Crystal & Space group & Method & Result \\
\hline
BaLa2Rh9 & R-3m & DFT (r2SCAN) & La NQCC (absolute value) 16.7 MHz; maximum lanthanum nuclear quadrupole resonance (NQR) frequency 3.58 MHz \\
hexagonal Sr2CuAuAs2 & P-6m2 & DFT (r2SCAN) & ε_2 at 3 eV excluding the intraband (Drude) term 10; ε_2 at 5 eV excluding the intraband (Drude) term 6.2 \\
HfCoSi & Pnma & DFT (r2SCAN) & total DOS at the Fermi energy calculated with SOC 0.41 per eV per atom; E_coh with spin-orbit coupling 5.91 eV/atom \\
Pd3Ga & Cmcm & DFT (r2SCAN) & volume 14.8 Å^3/atom \\
rhombohedral Ba3YRhO6 & R-3c & DFT (r2SCAN) & O 2p orbital occupancy per atom 5.1; centre of gravity of the occupied O 2p states with respect to the top of the valence band -2.70 eV \\
monoclinic LiTlYBr5 & C2/c & r²SCAN+rVV10 & Bader partial charge averaged over Li sites 0.90 e; Bader partial charge averaged over Tl sites 0.73 e; Bader partial charge averaged over Y sites 2.10 e; Bader partial charge averaged over Br sites -0.75 e \\
rhombohedral Cs3MnZr7Cl20 & R-3c & r²SCAN+rVV10 & mean Bader basin volume V_Bader of Cs 36.5 Å^3; mean Bader basin volume V_Bader of Mn 20.4 Å^3; mean Bader basin volume V_Bader of Zr 13.7 Å^3; mean Bader basin volume V_Bader of Cl 30.1 Å^3 \\
trigonal CsSrUBr6 & P-31c & hybrid DFT (HSE06) & highest U on-site moment magnitude within atom-centered spheres 2.79 Bohr magnetons \\